An In atom (bonded to 6 O; 3.50 Å from the defect) at interstitial H (charge -1; as a hydroxyl; nearest metals Ga at 2.7 Å, Zn at 2.7 Å, In at 2.8 Å, In at 3.0 Å and In at 3.2 Å) in a-InGaZnO (In:Ga:Zn = 10:1:1) was studied in r²SCAN (remark: not checked against measurements; a learned potential made the glass; it may ionize in a larger cell; metals trap two of the electrons, and in HSE06 such forms are almost never as stable as charge +1; includes a lasting rearrangement of the glass; without the cell's charged background, about 0.2 eV higher per unit of positive charge; with the core hole its sign may differ), where its ΔE$_B$(In 1s, initial state) with respect to the pristine-film In average equals 0.34 eV and its initial-state In 1s core-level binding energy shift relative to the same atom in the defect-free structure equals 0.37 eV. Within r2SCAN molecular dynamics, the recoil ejection of Br from the surface of surface obtained by adding 1.2 Br atoms per nm² to bare Al(111) (topmost Br, bonded to 1 surface Al atom, initial velocity along the outward normal, 0.83 nm² supercell, T = 0 K) (remark: this method missed its lab check on differences between elements' cohesive energies; from the kinematics of one elastic head-on hit from behind, so not a sputtering threshold) is found to have a He ion energy at which the maximum energy transfer equals the threshold recoil energy of 19.5 eV, a Ne ion energy at which the maximum energy transfer equals the threshold recoil energy of 5.51 eV, an Ar ion energy at which the maximum energy transfer equals the threshold recoil energy of 3.99 eV, a Kr ion energy at which the maximum energy transfer equals the threshold recoil energy of 3.55 eV, a Xe ion energy at which the maximum energy transfer equals the threshold recoil energy of 3.77 eV and an electron beam energy at the knock-on threshold of 116 keV. A pair made of an interstitial hydrogen atom and a nitrogen antisite on the boron site (H$_{\mathrm{i}}$–N$_{\mathrm{B}}$) in h-BN (space group P6$_3$/mmc) (at the measured lattice, charge 0, spin 1/2, about Cs symmetry, nucleus: N with 1 N at 1.40 Å and 2 B at 1.44 to 1.48 Å, 1.4 Å from the atom with the most spin, mean of 2 alike) was studied in HSE06, where its isotropic ¹⁴N hfcc equals -1.56 MHz, its dipolar hyperfine coupling T of ¹⁴N (A∥ = A$_{iso}$ + 2T) equals 3.71 MHz, its quadrupolar coupling constant C$_Q$ for nitrogen-14 equals 3.73 MHz, its electric field gradient asymmetry parameter equals 0.41, its atomic spin population (Voronoi partitioning) equals 0.064 electrons and its atomic p spin population ρ$_p$ (PAW sphere) equals 0.029 electrons. Within r²SCAN, an ordered alloy with Be substituting for 1 of 16 Ge atoms in Ge (space group Fd$\bar{3}$m) (electrically neutral R3m cell of Ge$_{15}$Be, tensile test along [111], fully relaxed apart from the imposed strain) is found to have a deformation energy ΔE at 1% strain in tension of 0.9 meV/atom, a deformation energy ΔE at 2.5% strain in tension of 5.5 meV/atom, a deformation energy ΔE at 5% strain in tension of 20.2 meV/atom, a deformation energy ΔE at 7.5% strain in tension of 43.1 meV/atom, a deformation energy ΔE at 10% strain in tension of 74.3 meV/atom and a deformation energy ΔE at 12.5% strain in tension of 112.7 meV/atom.